DFT results

r2SCANh gives NdFeO3 (neodymium orthoferrite) in Pnma (remark: 4f moments left out) a μ_spin(Fe) of 3.93 μ_B. Experiment gives it an ordered moment of 4.57 μB (for Fe, 43 K).